Crystal	Symmetry	System	Functional	Remark	Result
gas-phase reaction GaF2Cl → GaFCl + F	-	-	a collision-limit estimate on ωB97M-V//PBE0-D3(BJ)	not checked against measurements	upper-limit estimate of log10(k∞ / s⁻¹) at T = 200 °C -37.6; upper-limit estimate of log10(k∞ / s⁻¹) at T = 300 °C -28.0; upper-limit estimate of log10(k∞ / s⁻¹) at T = 400 °C -21.3
alpha-Al2O3	R-3c	vacancy of Al, net spin 2 μB at charge +1 and 3 μB at charge 0, in a metastable form at charge 0	HSE06 hybrid DFT	a lower electronic state was found; such energies were too low in their lab check	vertical photoluminescence energy for electron capture at charge +1 2.23 eV; vertical absorption energy for exciting a valence band electron to the defect at charge +1 5.89 eV
amorphous In-Ga-Zn-O (In:Ga:Zn = 5:1:3)	-	mean spectrum of 8 random O atoms, sample 4, generated by quenching, no defect introduced, smeared by 1 eV, energy axis anchored to the peak position measured for ZnO	LAK with a full core hole on r²SCAN geometries	such values missed their lab check; a learned potential made the glass	X-ray absorption onset E_onset at the O K edge (0.25 Mb criterion) 531.55 eV; absorption-weighted mean photon energy ⟨E⟩ at the O K edge from 528 to 548 eV 538.35 eV; position of the 1st of 2 absorption peaks at the O K edge 534.2 eV; O K-edge NEXAFS peak energy (2nd peak out of 2) 538.3 eV
InGaZnO4 (amorphous, quench rate = 3 K/ps)	-	O atom (bonded to 2 In and 1 Ga at 1.91 to 2.18 Å), defect-free, melt-quenched sample 7	HSE06 on r²SCAN geometries	such values missed their lab check; a learned potential made the glass; the sign means little, as η is near 1	C_Q (e²qQ/h) of ¹⁷O -4.05 MHz
gaseous Ti(C14H16Ge) (C14H16Ge has SMILES [CH3][Ge]([CH3])([C]1=CC=CC=C[CH-]1)[c-]1cccc1)	-	from the crystal with space group Pnma, 4 formula units per primitive cell	rev-vdW-DF2	-	electric dipole moment 1.32 D; mean Ti–C bond distance 2.262 Å; mean Ti–Ge bond distance 3.084 Å
amorphous-phase Ga2O3	-	O atom (bonded to 3 Ga at 1.83 to 1.95 Å) (the lower in coupling of 2 such), defect-free, melt-quenched sample 1	LAK on r²SCAN geometries	such values missed their lab check; a learned potential made the glass	C_Q (e²qQ/h) of ¹⁷O -4.47 MHz
gas-phase protolysis Ni(CH2CHCH2)Cp + HCOOH → Ni(CH2CHCH2)(HCOO) + CpH	-	-	ωB97X-D3(BJ)	-	entropy of activation at 298 K with respect to the free reactants (singlet channel, 1 bar standard state) -173.3 J/(mol K); zero-point energy correction to the activation enthalpy from separated reactants (singlet pathway) -10.5 kJ mol⁻¹
amorphous In-Ga-Zn-O (In:Ga:Zn = 3:1:2)	-	O atom (neighbours In at 2.06 Å (which has 5 O), In at 2.07 Å (4 O), In at 2.19 Å (6 O); 2.23 Å from the defect) at an O vacancy (charge +1; the missing O was bonded to 2 In and 1 Ga; nearest metals Ga at 1.7 Å, In at 2.1 Å, In at 2.4 Å, Ga at 3.4 Å and Zn at 3.5 Å)	r2SCAN meta-GGA	a learned potential made the glass; this form is never the stable one in HSE06	s-channel spin population in the atom's projector augmented-wave sphere 0.005 electrons; on-site p spin magnetisation within the PAW radius 0.054 electrons
amorphous InZnO_x (In/Zn = 1/3)	-	In atom (bonded to 5 O; 3.04 Å from the defect) at interstitial H (charge +1; as a hydroxyl; nearest metals Zn at 2.3 Å, Zn at 2.4 Å, Zn at 2.5 Å, Zn at 2.6 Å and Zn at 2.7 Å)	r2SCAN meta-GGA	such values missed their lab check, which had only other elements; a learned potential made the glass	¹¹⁵In quadrupolar coupling constant C_Q 104 MHz; electric field gradient asymmetry parameter 0.60
vitreous ZrSiO4	-	reaction Si-O + H2O → Si-OH + H-O of one molecule with one Si-O bond, at one 1.64 Å bond of the attacked SiO4 unit, selected for low transition-state energy, the leaving O bound to 1 Si and 2 Zr at 100° and 137° from the bond	r²SCAN+rVV10	a learned potential made the glass; other bonds change too; the highest of 2 saddles; the attacked bond doesn't fully break	ZPE correction to the TS energy (relative to the gas-phase molecule and the empty glass) -0.01 eV
Al(N(CH3)2)Br2 adsorbed on Al-terminated Al3Ti(110)	-	-	RPBE//rev-vdW-DF2	the same calculation in rev-vdW-DF2 missed its lab check on binding energies	harmonic Gibbs free energy of adsorption at 10 Pa and 200 °C 0.13 eV; harmonic Gibbs free energy of adsorption at 10 Pa and 300 °C 0.42 eV; harmonic Gibbs free energy of adsorption at 10 Pa and 400 °C 0.70 eV
polar orthorhombic (Pca21) HfO2 with Si on 9.38% of the cation sites	-	zero stress, single Hf29Si3O64 SQS, single domain, axis 1 ∥ long axis, axis 3 ∥ P (fluorite reference)	DFT-LDA	not checked against measurements	stiffness matrix element C11 322 GPa; stiffness matrix element C22 397 GPa; stiffness matrix element C33 388 GPa; stiffness matrix element C23 145 GPa; stiffness matrix element C13 104 GPa; stiffness matrix element C12 138 GPa